First-principles data

Formula  Symmetry  Method  Phonon-limited resistivity at 300 K [μΩ cm]
LiHg3  #194  DFT-r2SCAN  29.5